Within r2SCAN, substitutional Cd on the Si site at the 90° Shockley partial dislocation in Si (space group Fd-3m, cubic) (Burgers vector 1/6⟨112⟩, line along ⟨110⟩, glide plane (111), core structure: glide set, with the single-period reconstruction, one defect per 15.4 Å of line) (remark: this method missed its lab check) is found to have a binding energy to the dislocation (positive if they attract, Fermi level 0.08 eV above the valence band) of 1.38 eV and a binding energy to the dislocation (positive if they attract, Fermi level 0.59 eV above the valence band) of 1.09 eV.
Within r2SCAN, Si-site Mo impurity at the basal 30° Shockley partial dislocation with C core in SiC (space group P63mc, hexagonal) (4H polytype, Burgers vector 1/3⟨1-100⟩, line along ⟨11-20⟩, glide plane (0001), core structure: glide set, with its core atoms paired along the line, one defect per 12.3 Å of line) (remark: this method missed its lab check in Si) is found to have a binding energy to the dislocation (positive if they attract, Fermi level 0.44 eV above the valence band) of 1.16 eV and a binding energy to the dislocation (positive if they attract, Fermi level 1.85 eV above the valence band) of 1.57 eV.
Within r2SCAN, B on Ga's site at the Ga core of the perfect 60° dislocation in GaAs (space group F-43m) (Burgers vector 1/2⟨110⟩, line along ⟨110⟩, glide plane (111), core structure: glide set, with a 5/7 ring and a single period, one defect per 16.0 Å of line) (remark: this method missed its lab check in Si) is found to have a binding energy to the dislocation (positive if they attract, Fermi level 0.16 eV above the valence band) of 0.75 eV and a binding energy to the dislocation (positive if they attract, Fermi level 0.72 eV above the valence band) of 0.75 eV.
Within dielectric-dependent r2SCAN hybrid on r2SCAN geometries, In_P at the In core of the 30° Shockley partial dislocation in InP (space group F-43m, cubic) (Burgers vector 1/6⟨112⟩, line along ⟨110⟩, glide plane (111), core structure: glide set, with its core atoms paired along the line, one defect per 16.7 Å of line) (remark: the same calculation in r2SCAN missed its lab check in Si) is found to have a binding energy to the dislocation (positive if they attract, charge 0) of 1.21 eV.